First-principles data

Crystal  Symmetry  Case  Method  Remark  Result
cubic GaP  F-43m  P recoil, primary knock-on atom with 4 bonds to Ga, initial kinetic energy 14.3 eV, directed along [0.75 0.4 1], 54° from head-on with a bonded neighbor, aimed 1.3 Å wide of the P atom 3.6 Å ahead, one 144-atom simulation at 0 K  r2SCAN molecular dynamics  -  potential energy over the perfect crystal's (at 434.44 fs) 10.27 eV; potential energy over the perfect crystal's (at 653.79 fs) 7.01 eV
cubic AlSb  F-43m  Al recoil, primary knock-on atom with 4 bonds to Sb, initial kinetic energy 9.95 eV, directed along [0.27 -0.77 1], 48° from head-on with a bonded neighbor, aimed 1.1 Å wide of the Al atom 4.2 Å ahead, one 144-atom simulation at 0 K  r2SCAN  not checked against measurements  potential energy over the perfect crystal's (at the trajectory's highest frame) 8.24 eV
N2OSi2  -  O recoil, sinoite structure, axes c < b < a, PKA bonded to 2 Si, 200-atom supercell, 0 K, recoil about 3° off [010] and 74° from the nearest bond direction, impact parameter 1.6 Å to the Si atom 0.4 Å ahead, single trajectory at 18.8 eV PKA energy  PBEsol on r2SCAN geometries  not checked against measurements  potential energy over the perfect crystal's (at the trajectory's highest frame) 13.60 eV
cubic AlAs  F-43m  As recoil, PKA coordinated by 4 Al, 144-atom supercell, 0 K, recoil about 3° off [110] and 33° from the direction to a bonded neighbor, impact parameter 0.2 Å with the As atom 4.0 Å ahead, single trajectory, PKA energy 32.6 eV  r2SCAN  not checked against measurements  potential energy over the perfect crystal's (at the trajectory's highest frame) 24.91 eV
WS2  -  recoiling S atom, 2H polytype, bonded to 3 W, 150-atom cell at 0 K, at r2SCAN+rVV10's lattice, kicked along [-0.18 -0.82 1 0.12], 50° from pointing at a bonded neighbour, on a line that passes 0.8 Å from the W atom 3.9 Å ahead, one trajectory after a recoil of 11.9 eV  HSE06 on r2SCAN geometries  not checked against measurements  potential energy over the perfect crystal's (at the trajectory's highest frame) 10.70 eV
MoS2  -  S recoil, 2H, 3-fold Mo-coordinated PKA, 150 atoms, T = 0 K, r2SCAN+rVV10 lattice constants, PKA direction [0.7 0.3 -1 0.48] at 31° to a bond, impact parameter 0.8 Å on the S atom 4.4 Å ahead, one run, E_PKA = 51.4 eV  r2SCAN  not checked against measurements  potential energy over the perfect crystal's (at the trajectory's highest frame) 38.40 eV
hexagonal CSi  P63mc  C recoil, 4H structure, 0 K, supercell of 192 atoms, struck atom 4-fold coordinated by Si on one of the symmetry-distinct sites, initial kinetic energy 97.2 eV, directed ≈3° from [000-1] and 3° from the line to a bonded atom, aimed 0.1 Å wide of the Si atom 1.9 Å down the path, one simulation  RPBE on r2SCAN geometries  not checked against measurements  potential energy over the perfect crystal's (at the trajectory's highest frame) 67.49 eV
BN  -  B recoil, hexagonal BN structure, atom with 3 N neighbours, 192 atoms at 0 K, lattice from r2SCAN+rVV10, recoil direction [-1 0.31 0.69 0.57] (47° from a bond), passing 0.8 Å from the N atom 4.0 Å along the path, one run with a 42.8 eV recoil  r2SCAN molecular dynamics  -  potential energy over the perfect crystal's (at 2.04 fs) 4.98 eV; potential energy over the perfect crystal's (at 3.29 fs) 8.68 eV; potential energy over the perfect crystal's (at 4.62 fs) 10.08 eV; potential energy over the perfect crystal's (at 6.97 fs) 13.32 eV; potential energy over the perfect crystal's (at 10.51 fs) 18.47 eV; potential energy over the perfect crystal's (at 15.06 fs) 30.78 eV
hexagonal AlN  P63mc  Al recoil, wurtzite phase, recoil atom with 4 N bonds, 192-atom simulation cell, 0 K, recoil direction [-0.52 1 -0.48 0.13] at 41° to a bonded neighbour, trajectory missing the Al atom 3.1 Å ahead by 0.4 Å, one trajectory, 61.6 eV recoil  r2SCAN molecular dynamics  -  potential energy over the perfect crystal's (at 405.54 fs) 21.77 eV; potential energy over the perfect crystal's (at 609.14 fs) 17.40 eV